DFT results

When LaThRu2 [Pmmn] is calculated with r2SCAN meta-GGA, the area-weighted mean surface energy from the Wulff construction is 0.81 J/m2, the area fraction of the dominant facet family in the Wulff shape is 44 %, the flatness of the minimum-surface-energy crystal shape is 1.73, the elongation of the crystal's equilibrium form is 1.12, the degree of sphericity of the equilibrium crystal habit is 0.86 and the energy of formation for a particle 5 nanometres in size is -0.151 eV atom⁻¹.